First-principles data

ωB97M-V//PBE0-D3(BJ) run on gas-phase reaction TeHEt → Te + C2H6 (remark: not checked against measurements; spin-orbit coupling is treated only roughly) finished: heat of reaction at 298 K (ΔH, negative if exothermic) = 61.6 kJ/mol, reaction Gibbs energy, ΔrG, at T = 298 K and p = 1 bar = 33 kJ/mol, reaction Gibbs energy, ΔrG, at T = 500 K and p = 1 bar = 14 kJ/mol, reaction Gibbs energy, ΔrG, at T = 700 K and p = 1 bar = -4 kJ/mol
HSE06 on r²SCAN geometries run on amorphous phase of In-Ga-Zn-O with 4:2:3 cation stoichiometry, In atom (neighbours O at 2.07, 2.09, 2.14, 2.24 and 2.28 Å; nearest metal In at 3.23 Å; 2.23 Å from the defect) at an O vacancy holding one H (charge 0; as H on metal; the missing O was bonded to 1 In, 1 Ga and 2 Zn; nearest metals In at 1.7 Å, In at 2.2 Å, In at 2.3 Å, Zn at 2.9 Å and Ga at 3.4 Å) (remark: not checked against measurements; a learned potential made the glass; this method's Ga and In couplings were 30 to 70% too small in two measured radicals; the isotropic part lacks core polarization; this form is never the stable one in HSE06) finished: isotropic hyperfine parameter a for In-115 = 64.1 MHz, principal ¹¹⁵In hyperfine coupling constant of least magnitude = 51.6 MHz, ¹¹⁵In hyperfine coupling tensor principal component (intermediate in magnitude) = 53.6 MHz, largest-magnitude principal value of the ¹¹⁵In hyperfine tensor = 87.1 MHz
ωB97M-V//ωB97X-D3(BJ) run on gaseous RuMeCl2⁺, cation of: dichloro(methyl)ruthenium (remark: a ground state's spin is unsure) finished: multiplicity of the electronic ground state = 3
DFT (PBEsol) run on intergranular diffusion of Mn along the Σ9 (221)[1-10] symmetric tilt boundary in fcc Cu (remark: the same calculation in r2SCAN missed its lab check) finished: Q ∥ [1-10] (incl. any defect formation) = 1.10 eV, Q ∥ [11-4] (incl. any defect formation) = 1.14 eV
ωB97M-V//ωB97X-D3(BJ) run on the gas-phase dissociative electron attachment e⁻ + InPhCl2 → InPhCl + Cl⁻ (remark: not checked against measurements) finished: Eth (thermochemical, 0 K) = 0.41 eV
r²SCAN+rVV10 run on tetragonal ZrO2 in P42/nmc with Gd at 6.25% and Sc at 6.25% of the cation sites and O vacancies at 3.12% of the O sites for charge neutrality, zero stress, one Zr28Gd2Sc2O62 special quasirandom structure (SQS) (remark: not checked against measurements) finished: shortest pseudocubic lattice parameter = 5.109 Å, intermediate pseudo-cubic cell parameter = 5.122 Å, long-axis lattice parameter of the pseudocubic cell = 5.144 Å
a collision-limit estimate on PBE0-D3(BJ) run on gas-phase reaction GeH3(tBu) → GeH3 + tBu (remark: not checked against measurements) finished: upper-limit estimate of log10(k∞ / s⁻¹) at T = 200 °C = -10.5, upper-limit estimate of log10(k∞ / s⁻¹) at T = 300 °C = -5.3, upper-limit estimate of log10(k∞ / s⁻¹) at T = 400 °C = -1.7
r²SCAN+rVV10 run on atomic F adsorbed on α-cristobalite SiO2(101) with 4.9 Si-H per nm², coverage 0.61 per nm² (remark: not checked against measurements; at best metastable, as a reacted form is lower in r2SCAN+rVV10; a bond of the surface opens) finished: E_slab+ads − E_slab − E_ads,free = -0.94 eV, E(adsorbate/surface) − E(surface) − ½E(F2) = -0.08 eV